First-principles data

| Formula | Symmetry | System | Functional | Result |
|---|---|---|---|---|
| ScHO2 | Cmc21 | sheet, 2 layers | HSEsol | calculated band gap 5.53 eV |
| monoclinic InGaO₃ | C2/m, No. 12 | - | PBE | mean distance from Ga to its 4 nearest neighbours 1.882 Å |